Simulation summary

Formula  Symmetry  System  Theory  Result
orthorhombic HoNiCu₄  Cmmm  (001) facet, spin-restricted  r2SCAN  surface formation energy 1.70 J m-2
monoclinic Cu₂HgSiTeS₃  Cm  gap: own, wavelength: 589, thickness: 500  r2SCAN with independent particles and r2SCANh's gap, at long wavelengths  long-wavelength refractive index (IPA) 2.903; static birefringence Δn (IPA) 0.205
SrCaP2  P-62m  -  r2SCAN  density ρ 3.00 g/cm^3; signed distance to the hull of all other phases (positive above) -4 meV per atom; cohesive energy 3.93 eV per atom
Ta₂AlC MAX phase  -  -  G₀W₀@r2SCAN  inelastic lifetime τ of 2 eV electrons in the G0W0 approximation 8.6 fs; λ_IMFP of electrons at an energy of 2 eV (G0W0) 4.1 nm; λ_IMFP of electrons at an energy of 5 eV (G0W0) 0.8 nm; G0W0 quasiparticle lifetime of holes 2 eV below the Fermi level 12.5 fs; G0W0 hole inelastic mean free path at 2 eV 4.6 nm
Ti2CuSb3  P-4m2  -  PBEsol  E_form -0.35 eV per atom
hexagonal ScRh₆Ge₄  P6̄m2  (101̄1) facet  r2SCAN  surface formation energy 1.72 J m-2
HfTaPt6  P63/mmc  -  r2SCAN  net spin moment 0.00 μB per atom
cubic Li₂PtIn  F4̄3m  -  r2SCAN, from the optical spectrum  intraband plasma energy ħω_p 7.26 eV